Computed values

[PBEsol on HSE06 geometries] Si (silicon), Os in an interstitial position (Os(i)), charge +1, spin 1/2, about D2d symmetry, nucleus: Si with 4 Si at 2.35 to 2.36 Å, 4.53 Å from the atom with the most spin, mean of 4 alike (remark: sensitive to the k-mesh): net unpaired spin inside the atomic Voronoi polyhedron = 0.015 electrons